At the rev-vdW-DF2 level, the band of the umbrella of CH3 bonded to Si (3 modes per cell) at the reacting site after the step N-H* + SiMe3(NMe2) → N-SiMe3* + HNMe2 on GaN(10-10), with one NH2 on each top Ga and one H on each top N (1.0 nm² cell) (remark: not checked against measurements; the product may have lower forms) shows a surface-normal component of the infrared intensity per cell of 15 km/mol. According to PBEsol, the band of the O-H stretch of weakly hydrogen-bonded OH bonded to Ga (one mode per cell) at the reacting site before the step O-H* + WF6 → O-WF5* + HF on amorphous InGaZnO4 with 6.9 OH per nm² (1.2 nm² cell) (remark: not checked against measurements; one small patch, and a learned potential made the glass; rough, from few k-points) has a sum of the two in-plane components of the infrared intensity per cell of 430 km/mol. At the PBEsol level, the band of the bend of CH bonded to two C and Co (the 6th highest in wavenumber of 6 such; 5 modes per cell) at the reacting site after the step CoCp(CO)2 → Co(C5H5)(CO)* + CO* on adsorbate-free Mo(110) (simulation cell of 1.1 nm²) (remark: not checked against measurements; the product may have lower forms) shows a surface-normal component of the infrared intensity per cell of 30 km/mol. According to r2SCAN+rVV10, the band of the rock of CH3 bonded to N (mixed with the antisymmetric deformation of CH3 bonded to N; the highest in wavenumber of 3 such; 3 modes per cell) at the reacting site after the step B-O-H* + Hf(NMe2)4 → B-O-Hf(NMe2)3* + HNMe2 (earlier: BCl3 binds at O-H and loses Cl as HCl, then H2O replaces the grafted group's Cl with OH, releasing HCl (twice)) on α-cristobalite SiO₂(101) with a single-silanol density of 4.9 nm⁻² (simulation cell of 1.6 nm²) (remark: not checked against measurements; the product may have lower forms) has a surface-normal component of the infrared intensity per cell of 26 km/mol. At the rev-vdW-DF2 level, the band of the skeletal bend at CH bonded to two C and Ru (mixed with the bend of CH bonded to two C and Ru; skeletal bend at Ru bonded to four Al and five C; the higher in wavenumber of 2 such; 2 modes per cell) at the reacting site after the step RuCp2 → Ru(C5H5)* + C5H5* on bare Al(111) (1.1 nm² cell) (remark: not checked against measurements; the product may have lower forms) shows a surface-normal component of the infrared intensity per cell of 0.0 km/mol. According to rev-vdW-DF2, the band of the Ge-Cl stretch of Cl bonded to Ge (2 modes per cell) at the reacting site after the step MoO2Cl* → MoO2* + Cl* (earlier: MoO2Cl2 dissociates at its bond to Cl) on bare Ge(100), with buckled dimers (p(2×2)) (1.3 nm² cell) (remark: not checked against measurements; the product may have lower forms) has a surface-normal component of the infrared intensity per cell of 21 km/mol. At the PBEsol level, the band of the bend of CH bonded to two C (mixed with the skeletal bend at C bonded to two C and Si; the 8th highest in wavenumber of 9 such; one mode per cell) at the reacting site after the step Si-H* + SiPh(OMe)3 → Si-SiPh(OMe)2* + MeOH on H–Si(100)(2×1) with one Si–H bond per dimer atom (simulation cell of 1.2 nm²) (remark: not checked against measurements; the product may have lower forms) shows a surface-normal component of the infrared intensity per cell of 1.4 km/mol. At the r2SCAN+rVV10 level, the band of the symmetric C-H stretch of CH3 bonded to C (one mode per cell) at the reacting site after the step EtSH → SEt* + H* (EtSH dissociates at a bond to H) on bare Cu(111) (0.9 nm² cell) (remark: not checked against measurements; the product may have lower forms) shows a surface-normal component of the infrared intensity per cell of 0.1 km/mol. At the rev-vdW-DF2 level, the band of the bend of NH bonded to three Ta (the 3rd highest in wavenumber of 3 such; 11 modes per cell) on θ-TaN(0001), with a full layer of NH in the places of the next N (simulation cell of 0.9 nm²) (remark: not checked against measurements; an idealized termination) shows a surface-normal component of the infrared intensity per cell of 0.0 km/mol. According to rev-vdW-DF2, the band of the rock of CH3 bonded to Si (mixed with the Si-C stretch of CH3 bonded to Si; antisymmetric Si-C stretch of CH3 bonded to Si; the 4th highest in wavenumber of 4 such; 2 modes per cell) at the reacting site after the step SiMe3Cl → SiMe3* + Cl* on clean alpha-Al₂O₃ (0001) (simulation cell of 1.4 nm²) (remark: not checked against measurements; other bonds also changed, which the equation doesn't show; the product may have lower forms) has a surface-normal component of the infrared intensity per cell of 1.0 km/mol. At the r2SCAN+rVV10 level, the band of the symmetric C-H stretch of CH2 bonded to C and S (one mode per cell) at the reacting site after the step EtSH → SEt* + H* (EtSH dissociates at a bond to H) on bare W(110) (1.1 nm² cell) (remark: not checked against measurements; the product may have lower forms) shows a surface-normal component of the infrared intensity per cell of 1.4 km/mol. According to PBEsol, the band of the umbrella of CH3 bonded to N (mixed with the antisymmetric deformation of CH3 bonded to N; 7 modes per cell) at the reacting site after the step Hf(NMe2)4 → Hf(NMe2)3* + NMe2* on ruthenium(0001) carrying a quarter monolayer of oxygen in hcp hollows, (2×2) (simulation cell of 1.0 nm²) (remark: not checked against measurements; the product may have lower forms) has a surface-normal component of the infrared intensity per cell of 2.3 km/mol. At the PBEsol level, the band of the Hf-O stretch of OH bonded to Al and Hf (one mode per cell) at the reacting site after the step O-H* + AlMe3 → O-AlMe2* + CH4 on hydroxylated m-HfO₂(1̄11) with 2.3 terminal and 2.3 bridging OH groups per nm² (simulation cell of 1.3 nm²) (remark: not checked against measurements; the product may have lower forms; less sure, as it couples to atoms that were held) shows a surface-normal component of the infrared intensity per cell of 11 km/mol. According to rev-vdW-DF2, the band of the rock of CH3 bonded to N (mixed with the antisymmetric deformation of CH3 bonded to N; the highest in wavenumber of 4 such; 3 modes per cell) at the reacting site after the step Hf(NMe2)4 → Hf(NMe2)3* + NMe2* on adsorbate-free Ir(111) (simulation cell of 1.0 nm²) (remark: not checked against measurements; the product may have lower forms) has a surface-normal component of the infrared intensity per cell of 9.5 km/mol. At the PBEsol level, the band of the symmetric Si-N stretch of NH bonded to two Si (mixed with the rock of SiH3 bonded to N; skeletal bend at SiH3 bonded to N; one mode per cell) at the reacting site after the step N-H* + SiH3(NiPr2) → N-SiH3* + HNiPr2 on β-Si₃N₄(0001) (NH₂: 6.0 nm⁻², NH: 6.0 nm⁻²) (simulation cell of 1.5 nm²) (remark: not checked against measurements; the product may have lower forms; rough, from few k-points) shows a sum of the two in-plane components of the infrared intensity per cell of 140 km/mol. At the PBEsol level, the band of the Hf-Cl stretch of Cl bonded to Hf (mixed with the La-O stretch of O bonded to Hf and two La; one mode per cell) at the reacting site after the step HfCl4 → HfCl3* + Cl* on bare hexagonal La2O3(0001) (1.2 nm² cell) (remark: not checked against measurements; other bonds also changed, which the equation doesn't show; the product may have lower forms) shows a surface-normal component of the infrared intensity per cell of 52 km/mol.